monoclinic hafnium(IV) oxide [P2$_{1}$/c], Zr substitutional on Hf, neutral by DFT (PBEsol) → Zr–O distance (4th nearest O atom) 2.15 Å, k$_{stretch}$(Zr–O) for the 4th nearest O 3.9 eV/Å², Zr–O distance (5th nearest O atom) 2.17 Å, k$_{stretch}$(Zr–O) for the 5th nearest O 3.4 eV/Å², Zr–O distance (6th nearest O atom) 2.23 Å, k$_{stretch}$(Zr–O) for the 6th nearest O 2.0 eV/Å²
monoclinic zirconium(IV) oxide by HSE06 hybrid DFT → interatomic distance r between Zr and its 4th–5th closest O atoms 2.17 Å, Zr–O stretching force constant for the 4th to 5th nearest O atoms 2.9 eV/Å², Zr–O distance (6th nearest O atom) 2.24 Å, k$_{stretch}$(Zr–O) for the 6th nearest O 1.4 eV/Å², Zr–O distance (7th nearest O atom) 2.24 Å, k$_{stretch}$(Zr–O) for the 7th nearest O -0.1 eV/Å²